{"formula": "aqueous oxidation of the Si-H bond of Si(OSiH3)3-H (a cluster model of silicon's native oxide) by Cl2", "case": "etchant conc. 1 M, single-step oxidation, 3 added explicit H₂O", "xc": "r2SCAN-D4/SMD//B3LYP-D4", "remark": "this method missed its lab check; the change with temperature is unreliable", "log10 of the Eyring rate constant per bond (s⁻¹) at 80 °C and 1 M etchant": 1.1}
{"formula": "gaseous Sn(allyl)", "case": "name: (allyl)tin", "xc": "binary-encounter-Bethe (BEB) theory on G0W0 levels//ωB97X-D3(BJ)", "remark": "this method missed its lab check", "maximum total ionisation cross section by electron impact [Å²]": 13.4}
{"formula": "single Cl atom inserted into amorphous Ru80P20", "case": "in one cell, at the highest saddle of the easiest endless path, with nearby atoms Ru 2.18, Ru 2.22, Ru 2.23, Ru 2.28, Ru 2.54, Ru 2.71 Å away, without zero-point energy", "xc": "PBEsol on rescaled r2SCAN geometries", "remark": "not checked against measurements; for H in metallic glasses such barriers are mostly above the measured ones; a learned potential made the glass", "permeation activation energy (per atom, referenced to gas-phase Cl2) [eV]": 4.32, "diffusion energy barrier [eV]": 2.59}
{"formula": "HZO (HfZrO4)", "sg": "Pc", "case": "complex of a Ga-for-Hf substitution and a W-for-Hf substitution, polar orthorhombic phase, Hf and Zr in alternate (001) planes, charge -1, spin 1, about C1 symmetry, nucleus: Zr with 7 O at 2.02 to 2.31 Å, 3.41 Å from the atom with the most spin", "xc": "HSE06", "remark": "not checked against measurements", "⁹¹Zr quadrupole coupling constant C_Q [MHz]": -25.4, "nuclear quadrupole coupling asymmetry η": 0.78}
{"formula": "GaAl3P4 (gallium aluminum phosphide)", "sg": "P-43m", "case": "Ag at an interstitial site, alloy with an ordered atomic arrangement", "xc": "HSE06", "shortest Ag–P bond length, q = +1 [Å]": 2.47, "shortest Ag–P bond length, q = -1 [Å]": 2.33}
{"formula": "fluorine-passivated Si(100)-2×1 surface with one fluorine atom on each dimer atom", "case": "etch step (*Si)2SiF2 + Cl2(g) → (*Si)SiClF2 + *SiCl (Cl2 breaking the Si-Si back bond; once the site has reacted with 1 F2), 1.18 nm² surface cell", "xc": "RPBE//r2SCAN+rVV10", "remark": "r2SCAN+rVV10 missed its lab check on barriers; a lower path may exist; for an etchant aimed at that atom, though a free one may go elsewhere; the molecule's second half may instead land elsewhere or escape", "activation energy of the reverse reaction [eV]": 2.18}
{"formula": "ScAl intermetallic", "sg": "Pm-3m", "case": "Ru-for-Al substitution", "xc": "r2SCAN", "remark": "not checked against measurements", "dissolution energy of Ru with elemental bulk Ru and Al as reference states [eV]": -0.77}
{"formula": "YAG (YAG)", "sg": "Ia-3d", "case": "B at an interstitial site", "xc": "r2SCAN", "remark": "this charge state isn't settled", "shortest B–O bond length, q = -2 [Å]": 1.49, "shortest B–O bond length, q = -3 [Å]": 1.55}